DFT results

Calculations on monoclinic CrSrN3 (P21/m, No. 11) with r2SCAN+SOC yield a m_orb(Cr) for M ∥ [0.52 0 1] of -0.009 μB and a m_orb(Cr) for M ∥ [1 0 −0.07] of -0.012 μB.
With r2SCAN+SOC, we obtain for cubic OsNaF6 (Fm-3m, No. 225) an orbital magnetic moment of osmium with spins along c of -0.132 μB, an orbital magnetic moment of fluorine with spins along c of 0.010 μB, an Os orbital magnetic moment (spin quantization axis along [110]) of -0.138 μB and a F orbital magnetic moment (spin quantization axis along [110]) of 0.010 μB.
With r2SCAN+SOC, we obtain for tetragonal Ni9Mn2V (P4/mmm, No. 123) an orbital magnetic moment of manganese with spins along c of 0.013 μB and a m_L(Mn) with spins along the a direction of 0.013 μB.
With r2SCAN+SOC, we obtain for orthorhombic SnCo2Y2 (Cmmm, No. 65) a m_L(Sn) with spins along the a direction of -0.003 μB and an orbital magnetic moment of tin with spins along c of -0.003 μB.
With r2SCAN+SOC, we obtain for monoclinic V2TiS4 (C2/m, No. 12) a m_orb(V) for M ∥ [0.03 0 1] of -0.025 μB.
With r2SCAN+SOC, we obtain for cubic Mn4WSc (F-43m, No. 216) an orbital magnetic moment of manganese with spins along the b axis of 0.018 μB and a m_L(Mn) with spins along the a direction of 0.012 μB.
Calculations on monoclinic Pt4Ni3Co2 (C2/m, No. 12) with r2SCAN+SOC yield a Co orbital magnetic moment (spin quantization axis along [201]) of 0.051 μB and a m_orb(Co) for M ∥ [0.10 0 1] of 0.087 μB.
Calculations on monoclinic Ga3Fe2La3 (C2/m, No. 12) with r2SCAN+SOC yield a m_orb(Fe) for M ∥ [0.08 0 1] of 0.050 μB and a m_orb(Fe) for M ∥ [1 0 −0.45] of 0.043 μB.
Calculations on MnCu4Ga (Cmmm) with r2SCAN+SOC yield an orbital magnetic moment of manganese with spins along the b axis of 0.014 μB and an orbital magnetic moment of manganese with spins along c of 0.010 μB.
With r2SCAN+SOC, we obtain for tetragonal Ir12CoCr3 (P4/mmm, No. 123) an orbital magnetic moment of cobalt with spins along c of 0.087 μB and a Co orbital magnetic moment (spin quantization axis along [110]) of 0.092 μB.
Calculations on tetragonal IrFeZr2 (P4/mmm, No. 123) with r2SCAN+SOC yield an orbital magnetic moment of iron with spins along c of 0.028 μB and a m_L(Fe) with spins along the a direction of 0.023 μB.
Calculations on orthorhombic Co2HfY2 (Immm, No. 71) with r2SCAN+SOC yield a m_orb(Y) for M ∥ [1 0 0.01] of -0.007 μB and a m_orb(Co) for M ∥ [1 0 0.01] of 0.045 μB.